DFT results

[transition-state theory on r²SCAN+rVV10] a-HfO₂ with an OH site density of 6.7 sites/nm², reaction O-H* + MoO2Cl2 → O-MoO2Cl* + HCl at a full inhibitor layer of bis(dimethylamino)dimethylsilane (bound by SiMe2(NMe2)2 + H* → SiC4H12N* + C2H7N; 1.7 per nm²), 1.19 nm² slab cell, gas phase at 10 Pa (remark: not checked against measurements; a structure isn't fully relaxed; from a constrained structure, not a true saddle; one patch of a glass that a learned potential made; with estimated vibrations): Arrhenius activation energy of the reaction from the adsorbed state at 400 °C = 0.82 eV, log10 of the forward prefactor in s⁻¹ at 400 °C, with the adsorbed state as the initial state = 13.2, common logarithm of the forward reaction rate coefficient (per second, from the adsorbed state) at 400 °C = 7.1, log10(k_−1/s⁻¹) for the reverse step at 400 °C = 12.5, log10 of the reaction probability at 400 °C = 0.0